Computed values

When the V_Al–O complex in nickel monoaluminide (NiAl) (Pm-3m) (O coordinated by 4 Al and 1 Ni, one Ni displaced from its site onto the Al sublattice, vacancy formation energy included, O from H2O with H2 as by-product, removed Al referenced to elemental Al) is calculated with RPBE on rescaled r²SCAN geometries (remark: not checked against measurements), the solution energy (without zero-point energy) is 2.83 eV and the solution energy (with zero-point energy from r2SCAN) is 2.61 eV.
When a freestanding HfO2 membrane with (110) faces and 6 cation layers, derived from the tetragonal P42/nmc polymorph (1 adsorbed NH3 per face per 26 Å² surface unit cell, indices based on a 3.6 × 3.6 × 5.2 Å unit cell) is calculated with r²SCAN+rVV10 (remark: not checked against measurements; the film left that phase as it relaxed, and what it became depends on the search), the effective coordination number in cation layer 1 (counted from the surface, mean of both faces) is 6.1, the effective coordination number in cation layer 2 (counted from the surface, mean of both faces) is 6.6 and the effective coordination number in cation layer 3 (counted from the surface, mean of both faces) is 6.7.
We ran PBEsol (partly with r²SCAN force constants) + T-matrix and Boltzmann transport on a tungsten dopant on an aluminum site in aluminium nitride (AlN) (1E20 defects/cc, defect charge +3, free-carrier scattering off) (remark: the same calculation in r2SCAN missed its lab check on dopants that give free carriers; the defect's scattering is probably a little low) and found that its lattice thermal conductivity at 300 K (perpendicular to c) is 79.7 W/(m K) and its lattice thermal conductivity at 300 K (along c) is 80.6 W/(m K).
When a complex of gallium at a substitutional site and a single vacancy in elemental silicon (Si) (minimum-energy geometry along the jump path) is calculated with hybrid DFT (HSE06) (remark: the same calculation in r2SCAN missed its lab check), the relaxation volume (charge 0) is -8.2 Å³.
We ran harmonic transition-state theory on rev-vdW-DF2 on the reaction C2H6* → 2 CH3* on Al-terminated θ-CuAl2(001) (remark: this method missed its lab check on barriers) and found that its log10 of the forward rate constant in s⁻¹ (200 °C) is -16.2, its log10 of the forward rate constant in s⁻¹ (300 °C) is -11.2, its log10 of the forward rate constant in s⁻¹ (400 °C) is -7.8, its log10 of the backward rate constant in s⁻¹ (300 °C, per site at unit coverages) is -13.1 and its log10 of the reaction probability per collision from the gas (300 °C) is -23.2.
When a peroxide defect formed by hole self-trapping (charge state +2) in amorphous In-Ga-Zn-O (In:Ga:Zn = 5:1:3) (on atoms within a few Å of an O site at the top of the valence band, originally bonded to Zn at 1.95 Å, Zn at 2.05 Å, In at 2.15 Å, In at 2.19 Å, Fermi level at the conduction band minimum, against the perfect film) is calculated with HISS (remark: a learned potential made the glass; not checked against measurements, and a related check on crystals missed; one site in one model), the formation energy (charge +2) is 3.77 eV.
We ran rev-vdW-DF2 on SiCl2I on the Si-terminated (021) facet of TiSi2 in the C49 structure (axis convention a < c < b) (remark: this method missed its lab check; the surface itself rearranges; a bond is so stretched that an adsorbate may be little more than its pieces; some starts fell apart, so it may be short-lived) and found that its formation energy (against HCl(g), SiH4(g), HI(g) and H2(g)) is -3.29 eV.
When the reaction [C4H12NSi]* + Ru(acac)2(CO)2 → [C4H12NSi]Ru(acac)2(CO)* + CO (Ru(acac)2(CO)2 = bis(acetylacetonato)dicarbonylruthenium) at a full inhibitor layer of bis(dimethylamino)dimethylsilane (bound by SiMe2(NMe2)2 + H* → SiC4H12N* + C2H7N; 0.7 per nm²) on methylated a-SiO2 representing SiOCH, with surface densities of 2.8 nm⁻² for Si-CH3 and 1.4 nm⁻² for OH (1.45 nm² surface unit cell, gas-phase pressure of 10 Pa) is calculated with transition-state theory on rev-vdW-DF2//r²SCAN+rVV10 (remark: not checked against measurements; one patch of a glass that a learned potential made; the slab may have a lower form; with estimated vibrations), the log10 of the net rate per site in s⁻¹, ignoring competing reactions (150 °C) is -21.9, the log10 of the net rate per site in s⁻¹, ignoring competing reactions (250 °C) is -18.3 and the log10 of the net rate per site in s⁻¹, ignoring competing reactions (350 °C) is -15.9.
When SiH3OC(CH3)(CHC(CH3)(O))/Rh(211) is calculated with detailed balance with unit sticking on optB88-vdW//rev-vdW-DF2 (remark: the same calculation in rev-vdW-DF2 missed its lab check on binding energies; a lower, chelated state may have been missed), the log10 of the desorption rate constant in s⁻¹ (200 °C) is -6.8, the log10 of the desorption rate constant in s⁻¹ (300 °C) is -2.4 and the log10 of the desorption rate constant in s⁻¹ (400 °C) is 0.7.
When the gas-phase dissociation SnEt2 → SnEt + C2H5 is calculated with r²SCAN-D4//ωB97X-D3(BJ) (remark: not checked against measurements), the bond dissociation energy at 0 K is 1.93 eV.
When an inhibitor layer of 1,3-diisopropylimidazol-2-ylidene (bound by IiPr → C9H15N2* + ½ H2) on bare Ru(0001) (1.57 nm² cell) is calculated with RPBE//r²SCAN+rVV10 (remark: r2SCAN+rVV10 missed its lab check on layers' densities and losses), the reaction energy per added molecule (from 0 to 0.6 per nm²) is 0.24 eV, the reaction energy per added molecule (from 0.6 to 1.3 per nm²) is 0.86 eV and the reaction energy per added molecule (from 1.3 to 1.9 per nm²) is 2.24 eV.
When interstitial H in a-InGaZnO4 at a reduced density of 5.24 g/cm³ (number of atoms: 168, sample index: 7) is calculated with DFT (r2SCAN) (remark: a learned potential made the glass; not checked against measurements), the mean energy over all O sites, relative to the most stable form found (charge +1) is 0.88 eV and the standard deviation of the energy over all O sites (charge +1) is 0.44 eV.
We ran ωB97M-V//ωB97X-D3(BJ) on the gas-phase dissociative electron attachment e⁻ + SiH(NsBu2) → Si(NsBu2)⁻ + H (remark: not checked against measurements; a ground state's spin is unsure) and found that its thermochemical threshold energy at 0 K is 3.16 eV.
We ran rev-vdW-DF2 on SiClF* -> SiF* + Cl* on IrSi(011) with Si termination, in the b < a < c setting (remark: this method missed its lab check) and found that its activation barrier from the adsorbed reactant is 0.44 eV.
We ran B2GP-PLYP-D3(BJ)//ωB97X-D3(BJ) on cleavage of the SiH2F–F bond in gas-phase SiH2F2 (remark: not checked against measurements) and found that its bond dissociation energy at 0 K is 6.77 eV.
When the reaction HfCp(NMe2)3 → C11H22HfN3* + H* (by C-H scission; HfCp(NMe2)3 = (cyclopentadienyl)tris(dimethylamido)hafnium) at a full inhibitor layer of diethyl sulfide (bound by Et2S → C2H5S* + C2H5*; 2.7 per nm²) on bare W(110) (1.48 nm² cell) is calculated with r²SCAN+rVV10 (remark: the inhibitors move aside, over an unknown barrier), the Bader charge of the reacting W atom at the transition state is 0.25 e, the Bader charge of the reacting C atom at the transition state is 0.18 e and the Bader charge of the reacting H atom at the transition state is -0.25 e.
When a layer of adsorbed (CH3)3CN on silicon-terminated TaSi2 (10-12) (simulation cell of 1.53 nm² in the surface plane) is calculated with rev-vdW-DF2 (remark: not checked against measurements), the mean formation energy per adsorbate (0.7 per nm², against CH4(g), NH3(g) and H2(g)) is 1.53 eV, the mean formation energy per adsorbate (1.3 per nm², against CH4(g), NH3(g) and H2(g)) is 1.56 eV, the mean formation energy per adsorbate (2.0 per nm², against CH4(g), NH3(g) and H2(g)) is 1.63 eV, the mean formation energy per adsorbate (2.6 per nm², against CH4(g), NH3(g) and H2(g)) is 1.71 eV, the mean formation energy per adsorbate (3.3 per nm², against CH4(g), NH3(g) and H2(g)) is 1.93 eV and the mean formation energy per adsorbate (3.9 per nm², against CH4(g), NH3(g) and H2(g)) is 2.19 eV.
When Ag on Zn's site in wurtzite ZnO (P63mc) (charge +1, spin 1, about Cs symmetry, nucleus: Ag with 4 O at 2.08 to 2.13 Å, part of the defect and with the most spin) is calculated with hybrid DFT (HSE06) (remark: transition-metal guests' couplings missed their lab check; the orbital term is left out, and may be large), the axial ¹⁰⁷Ag hyperfine coupling b (A∥ = a + 2b) is -4.08 MHz.
When a Ga atom (with a share of the trapped electrons; neighbours O at 1.83, 1.88 and 1.89 Å; nearest metal In at 2.57 Å; 2.67 Å from the defect) at an O vacancy holding one H (charge -1; as H on metal; the missing O was bonded to 2 Ga and 1 Zn; nearest metals Zn at 1.9 Å, Ga at 2.0 Å, Ga at 2.7 Å, Ga at 3.2 Å and In at 3.4 Å) in In-Ga-Zn oxide (amorphous, 1:3:2 metal atomic ratio) is calculated with LAK ΔSCF on r²SCAN geometries (remark: not checked against measurements; a learned potential made the glass; metals trap two of the electrons, and in HSE06 such forms are almost never as stable as charge +1; without the cell's charged background, about 0.2 eV higher per unit of positive charge), the core-level Ga 2p binding-energy shift (relative to its element's mean in the defect-free film) is -0.80 eV.
When GaN in the wurtzite structure (uniform switching path through layered-hexagonal, (0001) film, ε_biax = -2%) is calculated with r²SCAN+rVV10 (remark: not checked against measurements), the switching barrier is 705.4 meV per formula unit.
When the third transition state in the aqueous cleavage of the Si-O bond of Si(NH2)(OH)2-OSiH3 (a cluster model of silicon oxynitride) by H3PO4 (3 further explicit waters, etchant at 1 mol/L, associative path; at this point: Si-O breaks) is calculated with B3LYP-D4/C-PCM, the Si-O distance (bond to the leaving group) is 2.366 Å and the magnitude of the imaginary frequency is 97 cm-1.
When the loss of one F atom from adsorbed CFO to the Mo(110) surface, leaving CO* and F* is calculated with RPBE//rev-vdW-DF2, the activation barrier from the adsorbed reactant is 0.19 eV.
We ran CCSD(T) with measured sublimation enthalpies and rev-vdW-DF2's formation energy of the solid on the reaction 3 Mo(CO)6(g) + SiCl4(g) + 2 H2(g) → Mo3Si(s) + 18 CO(g) + 4 HCl(g) and found that its reaction enthalpy at 298 K is 9.33 eV.
We ran RPBE-D3//r²SCAN+rVV10 on Si2Cl6 adsorbate on dimerized Si0.5Ge0.5(100), 2×1 reconstruction, every dimer atom carrying exactly one Cl (adsorbed without dissociation, 0.82/nm²) (remark: not checked against measurements; one random arrangement of the alloy) and found that its adsorption energy (negative if bound) is -0.34 eV.